Computed values

With MACE-MPA-0 (machine-learned potential), we obtain for CaMgSn₂P₄O₁₆ (C2/m) a formation enthalpy of -2.4 eV atom⁻¹.
With DFT (PBEsol), we obtain for Co₂Ag₃Cu₃ (R-3m) a formation enthalpy of 0.3 eV atom⁻¹.
With HSE06+D3(BJ), we obtain for a sheet of InGa2TeSe2 (Cm) (1 layer) (remark: doubtful: it includes the strain energy of another functional's geometry) a formation enthalpy of -0.4 eV atom⁻¹.
Calculations on V₃Te (Pm-3n) with DFT (PBEsol) yield a formation enthalpy of -0.2 eV atom⁻¹.
Calculations on Ni₃Sn₄ (R-3m) with DFT (PBEsol) yield a formation enthalpy of -0.3 eV atom⁻¹. In the lab, Ni3Sn4 (C2/m) shows a formation enthalpy of -168 kJ/mol (298 K).
Calculations on LuScCl₄Br₂ (C2) with rev-vdW-DF2 yield a formation enthalpy of -2.3 eV atom⁻¹.
Calculations on YZrN₂ (P4/mmm) with PET-OMat-S (machine-learned potential) yield a formation enthalpy of -1.8 eV atom⁻¹.
Calculations on ZrSHCl (R3m) with r2SCAN+D3(BJ) yield a formation enthalpy of -1.6 eV atom⁻¹.